At the PBE+D3(BJ) level, TaPtS4 [C2/m] (on the lattice of TaPtSe4) shows a density of states within about 0.2 eV of the Fermi level of 0.546 states/eV per atom.
According to PBE, Fe6GaBi [P-6m2] (remark: doubtful) has a density of states within about 0.2 eV of the Fermi level of 0.631 states/eV per atom and a spin polarisation near the Fermi level of -17.33 %.
At the BLYP level, a two-dimensional (2D) nanosheet of VCl3 shows a density of states within about 0.2 eV of the Fermi level of 0.783 states/eV per atom, a spin polarisation near the Fermi level of 100 % and a largest spin moment on one atom of 2.053 μB.
According to PBEsol, ScNbNi2 [Pm] (under uniaxial strain of -1.2% in the [100] direction) has a density of states within about 0.2 eV of the Fermi level of 0.729 states/eV per atom, a mean Fermi velocity of 2.110 10⁵ m/s, an energy relative to the unstrained cell of 0.854 meV/atom and a uniaxial stress, positive in tension of -1.142 GPa.